Relaxed structures from a DFT study of Cl on C's site next to Sc on Si's site in SiC (P63mc); 4H polytype, on the C site with 4 Si at 1.89 Å and the Si site with 4 C at 1.88 to 1.89 Å

They can include metastable forms, forms that only their symmetry keeps from distorting, and reference structures, such as a clean host or a free molecule. Many lattices were held, and may come from another functional. Learned potentials proposed many of the starting structures, and made any amorphous part.

A supercell with the defect (79 C, 1 Cl, 1 Sc and 79 Si atoms), relaxed in r2SCAN:
160
Lattice="-6.1558 10.6622 0 7.6948 -2.6655 -10.0772 -12.3116 -5.3311 0" pbc="T T T"
Si 0.007 -5.333 -10.075
Si -7.692 -2.654 -10.064
Si 1.507 -2.662 -10.075
Si -1.535 -2.636 -10.074
Si -3.084 -0.007 -10.072
Si 0 0.006 -10.075
Si -1.547 2.636 -10.075
Si -4.59 2.658 -10.063
Si 1.543 2.665 -10.074
C -6.183 -5.302 -8.202
C -3.06 -5.3 -8.197
C -4.612 -2.673 -8.194
C 1.517 -2.655 -8.184
C 4.57 -2.661 -8.204
C -7.689 -2.641 -8.18
C -1.534 -2.648 -8.182
C -9.269 -0.063 -8.241
C -6.097 -0.03 -8.233
C -3.059 -0.005 -8.181
C 0.004 0.003 -8.184
C 3.076 0.006 -8.182
C -4.609 2.647 -8.179
C -1.538 2.645 -8.184
Cl -10.772 2.665 -8.24
C -7.646 2.729 -8.235
C 1.534 2.659 -8.181
C -6.153 5.34 -8.185
C -3.093 5.323 -8.194
C -0.027 5.302 -8.203
Si -0.008 -3.555 -7.555
Si -6.177 -3.509 -7.558
Si -3.068 -3.519 -7.559
Si -4.6 -0.896 -7.579
Si 4.604 -0.88 -7.556
Si -3.084 1.768 -7.554
Si 3.089 1.796 -7.559
Si -7.683 4.444 -7.56
Si -4.63 4.42 -7.56
Si -1.571 4.408 -7.565
Si 1.542 4.437 -7.569
Si -3.129 7.099 -7.565
Si -4.623 -5.898 -7.476
Si -1.527 -0.875 -7.545
Si 1.533 -0.878 -7.55
Si -7.669 -0.814 -7.536
Si -6.187 1.723 -7.538
Si 0.005 1.769 -7.548
Si -0.276 6.956 -7.481
Si -8.608 1.419 -7.349
C -7.69 -6.222 -5.67
C -9.231 -3.552 -5.664
C -6.158 -3.553 -5.662
C -3.083 -3.552 -5.669
C -10.771 -0.877 -5.673
C -4.623 -0.894 -5.68
C -12.332 1.768 -5.667
C -3.076 1.774 -5.66
C -7.696 4.441 -5.661
C -4.619 4.441 -5.663
C -1.544 4.443 -5.676
C -10.773 4.463 -5.663
C -6.161 7.107 -5.664
C -3.083 7.107 -5.675
C -7.693 -0.906 -5.64
C -1.533 -0.883 -5.64
C 1.533 -0.884 -5.644
C -9.211 1.769 -5.632
C -6.137 1.783 -5.64
C 0.002 1.774 -5.643
Si -9.227 -5.327 -5.05
Si -10.765 -2.652 -5.054
Si -3.094 -0.005 -5.053
Si -10.761 2.66 -5.066
Si -1.544 2.67 -5.05
Si -6.169 -5.317 -5.026
Si -7.695 -2.669 -5.025
Si -4.622 -2.66 -5.041
Si -1.547 -2.67 -5.049
Si -9.223 -0.014 -5.01
Si -6.159 0 -5.037
Si 0 0.005 -4.991
Si -7.67 2.669 -5.006
Si -4.608 2.666 -5.027
Si -9.213 5.341 -5.026
Si -6.154 5.329 -5.038
Si -3.085 5.328 -5.045
Si 0 5.309 -5.032
Si -4.618 7.992 -5.05
Si -1.56 8.005 -5.027
C -9.2 -5.339 -3.177
C -4.624 -2.669 -3.152
C -10.762 -2.63 -3.179
C -12.313 0.002 -3.154
C -3.115 -0.011 -3.176
C -13.85 2.665 -3.152
C -10.776 2.664 -3.175
C -1.546 2.696 -3.176
C -12.302 5.329 -3.154
C -3.077 5.332 -3.164
C -7.723 7.97 -3.177
C -4.597 7.977 -3.178
C -7.696 -2.671 -3.135
C -9.235 0.004 -3.134
C -6.166 -0.002 -3.147
C -7.688 2.672 -3.13
C -4.612 2.669 -3.135
C -9.238 5.322 -3.15
C -6.155 5.329 -3.148
C -0.002 0.003 -3.032
Si -10.663 -4.376 -2.549
Si -7.672 -4.444 -2.506
Si -12.31 -1.775 -2.527
Si -9.222 -1.763 -2.504
Si -6.159 -1.776 -2.513
Si -3.087 -1.782 -2.529
Si -13.855 0.885 -2.522
Si -10.775 0.889 -2.519
Si -7.696 0.893 -2.511
Si -4.641 0.89 -2.513
Si -1.651 0.949 -2.548
Si -9.237 3.546 -2.517
Si -15.389 3.554 -2.519
Si -12.306 3.554 -2.522
Si -6.15 3.557 -2.504
Si -3.084 3.571 -2.51
Si -10.768 6.217 -2.514
Si -7.701 6.199 -2.513
Si -4.608 6.206 -2.517
Si -6.161 8.764 -2.55
C -10.52 -4.292 -0.713
C -1.792 1.028 -0.707
C -6.169 8.606 -0.713
C -12.31 -1.78 -0.633
C -6.155 -1.773 -0.619
C -9.204 -1.724 -0.613
Sc 0.002 0.003 -0.637
C -13.85 0.885 -0.638
C -10.78 0.889 -0.625
C -7.705 0.906 -0.62
C -4.679 0.889 -0.619
C -9.245 3.535 -0.625
C -15.39 3.557 -0.628
C -12.299 3.554 -0.636
C -6.158 3.557 -0.614
C -3.097 3.597 -0.618
C -13.783 6.217 -0.625
C -10.756 6.214 -0.623
C -7.722 6.167 -0.621
C -4.596 6.184 -0.632
C -9.238 8.884 -0.634
Si -10.73 -2.626 -0.024
Si -12.318 0.003 -0.007
Si -3.139 0.013 -0.031
Si -13.834 2.658 -0.013
Si -4.623 2.672 0
Si -1.578 2.703 -0.026
Si -15.331 5.358 -0.016
Si -7.714 7.942 -0.03
Si -4.618 7.947 -0.02
Si -10.778 7.99 -0.006
